Calculated properties

Within LAK on r2SCAN geometries, an O atom (bonded to 2 In and 1 Ga; 3.49 Å from the defect) at an O vacancy (charge +2; the missing O was bonded to 2 In and 2 Zn; nearest metals Zn at 2.1 Å, In at 2.3 Å, In at 2.4 Å, Zn at 2.6 Å and Ga at 3.2 Å) in amorphous InGaZnO$_4$ (remark: such values missed their lab check; a learned potential made the glass) is found to have an electric quadrupole coupling constant C_Q of the O-17 nucleus of 5.29 MHz.